effective-mass theory with HSE06 parameters and dopant level predicts that +0.6% strained GaP with Mg doping of 5 × 10¹⁶ cm⁻³ has an impurity binding energy of 43.5 meV and a √⟨r²⟩ of 2.55 nm.